{"compound": "LaSc4P4As", "space_group": "No. 44", "method": "PBEsol", "ΔEf [eV/atom]": -1.46}
{"compound": "RhPt2Mg3", "space_group": "P4/mmm", "method": "MACE-MPA-0 (machine-learned potential)", "ΔEf [eV/atom]": -0.74}
{"compound": "KHCl2", "space_group": "No. 140", "method": "SevenNet-0 (machine-learned potential)", "ΔEf [eV/atom]": -1.31}
{"compound": "TiAuGa", "space_group": "No. 216", "method": "PET-OMAD-S (machine-learned potential)", "ΔEf [eV/atom]": -0.42}
{"compound": "Sr4ZnCuO6", "space_group": "No. 12", "method": "SevenNet-l3i5 (machine-learned potential)", "ΔEf [eV/atom]": -2.16}
{"compound": "AgCuIn2Te4", "space_group": "No. 82", "method": "r2SCAN", "ΔEf [eV/atom]": -0.37}
{"compound": "NbSn3S8", "space_group": "P-3m1", "method": "r2SCAN+D3(BJ)", "ΔEf [eV/atom]": -0.70}
{"compound": "RbNaCaH4", "space_group": "I4mm", "method": "BLYP", "ΔEf [eV/atom]": -0.43}
{"compound": "YPd2ZnGa2", "space_group": "P-3m1", "method": "r2SCAN+SOC", "ΔEf [eV/atom]": -0.72}
{"compound": "TiAuB", "space_group": "No. 63", "method": "optB88-vdW", "ΔEf [eV/atom]": -0.69}
{"compound": "AlGe2Sb", "space_group": "I-42d", "method": "LDA", "ΔEf [eV/atom]": 0.05}
{"compound": "NaKZnS2", "space_group": "No. 156", "method": "PBEsol", "ΔEf [eV/atom]": -0.65}